compound & space group & case & functional & remark & bulk elastic modulus [GPa] & measured \\
\hline
Ti₃GeO & Pm-3m & with the lattice vectors of Ti₃PbO & DFT-HSE06 & doubtful & 31 & - \\
ZrTiNi₂Si₂ & P-4m2 & with the lattice vectors of ZrTiPt₂Si₂ & DFT-PBEsol & - & 74 & - \\
Sc₂In₂As₃F₃ & C2 & - & PET-MAD-S 1.6+D3(BJ) (machine-learned potential) & - & 47 & - \\
AgZn₅ & P4/mmm & - & PET-OMAD-S (machine-learned potential) & - & 101 & - \\
IrCoPb₂ & P4/mmm & - & MACE-MPA-0 (machine-learned potential) & - & 98 & - \\
Ni₇Pd₂ & P-31m & - & MACE-MPA-0 (machine-learned potential) & - & 194 & - \\
HfZrTi2As2 & Cmmm & - & DFT-PBEsol & - & 152 & - \\
Ca₃NbN₃ & Cmcm & - & DFT-r2SCAN & - & 87 & - \\
RbInBiH & P3m1 & - & r2SCAN+rVV10 & - & 22 & - \\
tin disulfide (SnS₂) & R-3m & - & r2SCAN+D3(BJ) & - & 36 & SnS2 (P-3m1): bulk modulus = 27.9 GPa \\
Zr2PtNi3Si4 & P-4m2 & - & DFT-HSE06 & - & 192 & - \\
Nb8Ni & I4/mmm & - & MACE-MPA-0 (machine-learned potential) & - & 185 & - \\